When TiNiCo₄ (space group #216) is calculated with MACE-MPA-0 (machine-learned potential) (remark: without LO-TO splitting), the highest optical phonon frequency at Γ is 362 cm^-1. We ran DFT-LDA on Mg₄SnSiO₈ (space group #156) and found that its computed energy band gap is 2.99 eV. When MgPdCuGe (space group #216) is calculated with DFT-LDA, the min. optical phonon freq. at Γ (imag. as negative) is 102.7 cm^-1. When NaFeO6Br (space group P312) is calculated with MACE-MPA-0+D3(BJ) (machine-learned potential) (remark: doubtful: it relaxed to a cell whose proportions differ from the given one's by over 8%), the min. optical phonon freq. at Γ (imag. as negative) is 107.3 cm^-1. We ran hybrid DFT (HSE06) on RbCdYBr₅Cl (space group #1) and found that its mass density is 3.511 g/cm³, its average nearest-neighbor distance ⟨dNN⟩ is 2.800 Å, its lattice parameter a is 7.152 Å, its b-axis length is 7.192 Å, its c lattice constant is 7.609 Å and its mean interatomic distance between bromine and its 2 nearest neighbouring atoms is 2.798 Å. We ran DFT (PBEsol) on Mg₃ZnO₄ (space group #221) (at 20 GPa) and found that its cell volume per atom is 8.6 Å³ per atom. When SbSF (space group #62) is calculated with PET-MAD-S 1.6+D3(BJ) (machine-learned potential), the cell volume per atom is 18.7 Å³ per atom. When NiSi (space group I41/amd) is calculated with hybrid DFT (HSE06), the computed energy band gap is 0.00 eV. Measurements on NiSi (Pnma) find a band gap of 0 eV (metallic, no gap). When PdPtZn₁₀ (space group #12) is calculated with DFT (r2SCAN), the mean interatomic distance between palladium and its 12 nearest neighbouring atoms is 2.704 Å and the mean interatomic distance between platinum and its 12 nearest neighbouring atoms is 2.704 Å. When BeMg₂CdTe₄ (space group #111) is calculated with TASK, the electron band mass is 0.24 m₀. When InAuSb₂ (space group #115) is calculated with DFT (r2SCAN) (remark: without LO-TO splitting), the highest optical phonon frequency at Γ is 187 cm^-1. When ZrSi₅N₈ (space group #216) is calculated with DFT (PBEsol), the computed energy band gap is 3.14 eV.